Formula & Case & Method & Remark & Result \\
\hline
bare W(110) & reaction Hf(NEtMe)4 → Hf(NEtMe)3* + NEtMe* (Hf(NEtMe)4 = tetrakis(ethylmethylamido)hafnium) at a full inhibitor layer of aniline (bound by aniline → C6H6N* + ½ H2; 2.7 per nm²), 1.48 nm² cell & optB88-vdW//r2SCAN+rVV10 & not checked against measurements; from a constrained structure, not a true saddle; the inhibitors move aside, over an unknown barrier & E$_{TS}$ relative to the separated reactants 2.18 eV; energy barrier with respect to the adsorbed state 3.41 eV; change in transition-state energy on inhibition, inhibited minus uninhibited, most favourable site on each surface 4.86 eV \\
bare (0001) face of ruthenium & reaction HfCp2Me2 → C12H15Hf* + H* (by C-H scission; HfCp2Me2 = bis(cyclopentadienyl)dimethylhafnium) at a full inhibitor layer of aniline (bound by aniline → C6H6N* + ½ H2; 1.9 per nm²), 1.57 nm² supercell & rev-vdW-DF2//r2SCAN+rVV10 & not checked against measurements & E$_{TS}$ relative to the separated reactants -0.22 eV; energy barrier with respect to the adsorbed state 0.50 eV; change in transition-state energy on inhibition, inhibited minus uninhibited, most favourable site on each surface 0.81 eV; adsorbed-product state energy with respect to the isolated reactants -0.94 eV \\
pristine TiN(100) & reaction [C6H5O]* + MoCl5 → Cl* + [C6H5O]MoCl4 at a full inhibitor layer of phenol (bound by phenol → C6H5O* + ½ H2; 5.6 per nm²), 1.78 nm² supercell & rev-vdW-DF2//r2SCAN+rVV10 & not checked against measurements; from a constrained structure, not a true saddle & E$_{TS}$ relative to the separated reactants 5.29 eV \\
bare (111) face of copper & reaction C6H9* + H2O → BuCCH + OH* at a full inhibitor layer of 1-hexyne (bound by BuCCH → C6H9* + ½ H2; 6.1 per nm²), 1.48 nm² supercell & RPBE//r2SCAN+rVV10 & r2SCAN+rVV10 missed its lab check on layers' densities and losses & E$_{TS}$ relative to the separated reactants 1.92 eV; adsorbed-product state energy with respect to the isolated reactants 1.43 eV \\
bare (110) face of molybdenum & reaction Mo(PhEt)2 → Mo(PhEt)* + PhEt* (Mo(PhEt)2 = bis(ethylbenzene)molybdenum) at a full inhibitor layer of acetylacetone (enol) (bound by Hacac → C5H7O2* + ½ H2; 3.3 per nm²), less one molecule per cell,, 1.54 nm² supercell & optB88-vdW//r2SCAN+rVV10 & not checked against measurements; from a constrained structure, not a true saddle; the top may be a constrained point on the way into the layer & E$_{TS}$ relative to the separated reactants 1.73 eV \\
dried a-SiO$_2$ substrate with strained Si exposed at the surface and free OH at 1.4 groups/nm² & reaction [C4H9S]* + Ru(EtCp)2 → EtCp* + [C4H9S]Ru(EtCp) (Ru(EtCp)2 = bis(ethylcyclopentadienyl)ruthenium) at a full inhibitor layer of butanethiol (bound by BuSH → C4H9S* + H*; 0.7 per nm²), 1.45 nm² supercell & ωB97M-V//r2SCAN+rVV10 & not checked against measurements; from a constrained structure, not a true saddle; one patch of a glass that a learned potential made; the slab has a lower form & E$_{TS}$ relative to the separated reactants 2.39 eV; energy barrier with respect to the adsorbed state 3.46 eV \\
a-HfO$_2$ with an OH site density of 6.7 sites/nm² & reaction O-H* + HfCpCl3 → O-Hf(C5H5)Cl2* + HCl (HfCpCl3 = trichloro(cyclopentadienyl)hafnium) at a full inhibitor layer of butanethiol (bound by BuSH + OH* → C4H9S* + H2O; 3.3 per nm²), 1.19 nm² supercell & ωB97M-V//r2SCAN+rVV10 & not checked against measurements; from a constrained structure, not a true saddle; one patch of a glass that a learned potential made & E$_{TS}$ relative to the separated reactants -0.50 eV; energy barrier with respect to the adsorbed state 1.07 eV; change in transition-state energy on inhibition, inhibited minus uninhibited, most favourable site on each surface 0.67 eV \\
amorphous MoO$_3$ with 4.1 OH/nm² (model of the native oxide on Mo) & reaction [C4H12NSi]* + Ru(tmm)(CO)3 → [C4H12NSi]Ru(tmm)(CO)2* + CO (Ru(tmm)(CO)3 = tricarbonyl(trimethylenemethane)ruthenium) at a full inhibitor layer of bis(dimethylamino)dimethylsilane (bound by SiMe2(NMe2)2 + H* → SiC4H12N* + C2H7N; 2.0 per nm²), less one molecule per cell,, 1.46 nm² supercell & rev-vdW-DF2//r2SCAN+rVV10 & not checked against measurements; from a constrained structure, not a true saddle; its electronic state is in doubt; one patch of a glass that a learned potential made & E$_{TS}$ relative to the separated reactants 1.13 eV; energy barrier with respect to the adsorbed state 1.90 eV \\
a-Al$_2$O$_3$ with an OH site density of 7.2 sites/nm² & reaction O-H* + MoO2Cl2 → O-MoO2Cl* + HCl at a full inhibitor layer of octylphosphonic acid (bound by OctPO3H2 → OctPO3H2*; 4.5 per nm²), less one molecule per cell,, 1.11 nm² supercell & r2SCAN+rVV10 & not checked against measurements; from a constrained structure, not a true saddle; one patch of a glass that a learned potential made; the reference layer relaxed to a lower form; the slab has a lower form; the top may be a constrained point on the way into the layer & E$_{TS}$ relative to the separated reactants 0.20 eV \\